Calculated properties

With PET-OMat-S (machine-learned potential), we obtain for the (0 0 1) surface plane of sodium tetrathiostannate (P$\bar{4}$2$_{1}$c) (3.5 Å film) a surface energy of 0.30 J m⁻².
With EAM (force field), we obtain for Mo$_{4}$Ag (Fmmm) an atomic volume of 16.1 Å³ per atom.
Calculations on the (110) surface of Ba2YNbO6 (Fm-3m) (12.0 Å film) with LAK yield an ionization energy of 5.46 eV.
With DFT (PBEsol), we obtain for the (0 1 0) surface plane of NbW$_{2}$Mo$_{2}$ (Fmmm) (6.7 Å film) an electronic density of states near the Fermi level (within about 0.2 eV) of 0.912 states/eV per atom.
Calculations on Al substituting for In (site 3 of 4) in In4GaAs2Sb3 (Cm) (1 in 12) with DFT-LDA (remark: doubtful: it includes the strain energy of another functional's geometry) yield a substitution energy E$_{sub}$ of -0.27 eV.
Calculations on a sheet of CaBiS2F (P4/nmm) (2 layers) with PBE+D3(BJ) yield a mean nearest-neighbor separation of 2.507 Å, a vertical distance between the top and bottom atoms of 24.58 Å and an average interlayer distance d of 13.75 Å.
Calculations on a neutral Cd-on-Zn antisite (CdZn) in ordered Zn$_{0.75}$Cd$_{0.25}$Cl$_{2}$ (R$\bar{3}$m) (24-atom cell) with r2SCAN+D3(BJ) yield an average outward displacement of the defect's nearest neighbors of 0.128 Å and a largest host-atom relaxation distance of 0.140 Å.
Calculations on the (11$\bar{2}$0) surface plane of ordered Mg$_{0.5}$Zn$_{0.5}$O (P3m1) (8.2 Å film) with PBEsol+D3(BJ) yield a surface energy of 1.77 J m⁻².
With HSE06 hybrid DFT, we obtain for the (1 1 0) surface plane of TiRuTe (F$\bar{4}$3m) (10.7 Å film) a calculated band-gap energy of 0.88 eV.
With r2SCAN meta-GGA, we obtain for a Sb-on-Pb substitution (SbPb) in SnPbS$_{2}$ (P4/mmm) (1 in 8) a cell parameter a of 4.161 Å, a c of 5.883 Å, a doped-site bond distance d$_{avg}$, averaged over the 6 nearest neighbours of 2.831 Å and a change in cell volume per atom of -0.872 %.
Calculations on Bi$_{3}$SbTe$_{6}$ (Cm) with r2SCAN+D3(BJ) yield a cell parameter a of 21.04 Å, a unit-cell parameter b of 4.362 Å, a c of 7.566 Å, a density ρ of 7.296 g cm⁻³, a mean nearest-neighbor separation of 3.059 Å and a β (conventional cell) of 96.85 °.
With DFT (PBE), we obtain for the (0 1 0) surface plane of Ge$_{2}$N$_{2}$O (Cmc2$_{1}$) (8.8 Å film) a surface energy of 1.44 J m⁻².
With MACE-MPA-0 (machine-learned potential), we obtain for a neutral Sn-on-Ge antisite (SnGe) (site 2 of 5) in SnGe$_{5}$ (P3m1) (24-atom cell, Ge-rich) an E$_{f}$ of -0.01 eV.
With revTPSS, we obtain for a Bi-on-Se substitution (BiSe) (site 1 of 2) in 4Hb-tantalum diselenide (1 in 24) an electronic density of states near the Fermi level (within about 0.4 eV) of 0.540 states/eV per atom.
Calculations on the (0001) surface of GaP (R-3m) (12.9 Å film) with DFT (PBE) yield a mean nearest-neighbor separation of 2.343 Å, a height difference between the highest and lowest nuclei in the film of 10.48 Å and a minimum interatomic distance of 2.291 Å.
Calculations on a two-dimensional crystal of ordered CrBr$_{1.5}$Cl$_{1.5}$ with DFT (PBEsol) yield a formation energy of -1.06 eV per atom.